compound	symmetry	theory	result
tetragonal Cu4S3Tl	P4/mmm	r²SCAN	partial DOS of Tl 6s states at EF per eV and Tl atom 0.034; partial DOS of Tl 6p states at EF per eV and Tl atom 0.037; partial DOS of Cu 3d states at EF per eV and Cu atom 0.40; partial DOS of S 3p states at EF per eV and S atom 0.59
hexagonal beryllium sulfide (BeS)	P63mc	r²SCAN	effective mass of conduction electrons within the a–b plane 0.40 m_0; electron effective mass along c 1.7 m_0
triclinic C5H6Cl2HgI2N2	P-1	r²SCAN	r2SCAN Eg w/o SOC 3.39 eV
cubic As2Ca4Se	Fd-3m	r2SCAN+rVV10	rate of change of the band gap with pressure -18.5 meV/GPa; calculated V(dE_g/dV) 0.71 eV; calculated dE_g^dir/d ln V 0.71 eV; bulk modulus B 38.5 GPa
rhombohedral Cu2MnS8Sn3	R-3m	HSE06	calculated smallest valence-to-conduction band separation at the same k-point 0.85 eV
rhombohedral MnRh3Zn3	R-3m	r²SCAN	width of the hyperbolic region 0.00 eV; mean imaginary dielectric constant ε₂ due to interband transitions at wavelengths of 800 to 2500 nm 28
tetragonal AsBaNi2Sb	P4/nmm	r²SCAN	mean Ba Bader volume 24.1 Å³; mean Ni Bader volume 15.2 Å³; mean Sb Bader volume 27.3 Å³; mean As Bader volume 20.8 Å³
trigonal GdO4PrRb2	P-3m1	r²SCAN	nearest-neighbour bond length d(Gd–O) 2.37 Å; nearest-neighbour bond length d(Pr–O) 2.43 Å; nearest-neighbour bond length d(Rb–O) 2.95 Å
orthorhombic RuTaZr2	Imm2	r²SCAN	nearest-neighbour bond length d(Ta–Ru) 2.70 Å; nearest-neighbour bond length d(Zr–Ru) 2.84 Å
hexagonal Cl3FrNi	P63/mmc	r2SCAN+U+rVV10	absolute value of the spin moment μS at the Ni site (SOC included) 1.67 Bohr magnetons
K2Mg[B6O7(OH)6]2·4H2O	P-1	r²SCAN	stiffness coefficient c45 1.5 GPa; stiffness coefficient c46 -0.1 GPa; stiffness coefficient c56 0.0 GPa
monoclinic As2PdSn	C2/m	r²SCAN	partial DOS of Pd 4d states at EF per eV and Pd atom 0.14; partial DOS of Sn 5s states at EF per eV and Sn atom 0.083; partial DOS of Sn 5p states at EF per eV and Sn atom 0.30; partial DOS of As 4s states at EF per eV and As atom 0.025; partial DOS of As 4p states at EF per eV and As atom 0.27